First-principles data

[DFT-r2SCAN] ZnSr2N2 in No. 139, temperature: 300, doping: 20: complexity factor Nv*K* at an electron doping level of 10²⁰ cm⁻³ and T = 300 K = 3.6, thermoelectric power factor (PF) anisotropy ratio, best/worst axis, with electron doping optimized for the best axis (T = 300 K) = 2.8, complexity factor (p-type, 10²⁰ carriers/cm³, 300 K) = 3.1, p-type power factor anisotropy at 300 K (best-axis peak over worst-axis value at the same doping) = 339.9
[DFT-r2SCAN] CuSrN in No. 131, temperature: 300, doping: 20: complexity factor Nv*K* at an electron doping level of 10²⁰ cm⁻³ and T = 300 K = 0.7, complexity factor (p-type, 10²⁰ carriers/cm³, 300 K) = 2.4, p-type power factor anisotropy at 300 K (best-axis peak over worst-axis value at the same doping) = 7.3, two-signed thermopower at 300 K = 0 μV K⁻¹